DFT results

| Crystal | Case | Method | Remark | ¹⁷⁷Hf HFC principal value A_ii (lowest in magnitude) [MHz] | Principal component of A(¹⁷⁷Hf) with the second-largest magnitude [MHz] | ¹⁷⁷Hf A-tensor eigenvalue of largest magnitude [MHz] |
|---|---|---|---|---|---|---|
| monoclinic HfO2 | Ir-for-Hf substitution, charge +2, spin 3/2, about C1 symmetry, nucleus: Hf with 7 O at 2.02 to 2.40 Å, 3.39 Å from the atom with the most spin | HSE06 hybrid DFT | hardly checked against measurements for such a metal; the ground state is unsure; the isotropic part lacks core polarization | 4.36 | 4.73 | 6.45 |